{"formula": "4H-silicon carbide", "case": "Zn_i defect, 4H polytype, charge +2, no free-carrier scattering, 1e20 defects/cm³", "xc": "PBEsol (partly with r²SCAN force constants) + T-matrix and Boltzmann transport", "remark": "the same calculation in r2SCAN missed its lab check on dopants that give free carriers; the defect's scattering is probably a little low", "average rate of phonon scattering by defects at 2 THz from bond-stiffness changes alone [ns⁻¹]": 0.087, "average rate of phonon scattering by defects at 3 THz from bond-stiffness changes alone [ns⁻¹]": 0.50, "average rate of phonon scattering by defects at 4 THz from bond-stiffness changes alone [ns⁻¹]": 1.9, "average rate of phonon scattering by defects at 6 THz from bond-stiffness changes alone [ns⁻¹]": 17, "average rate of phonon scattering by defects at 8 THz from bond-stiffness changes alone [ns⁻¹]": 110, "average rate of phonon scattering by defects at 12 THz from bond-stiffness changes alone [ns⁻¹]": 160}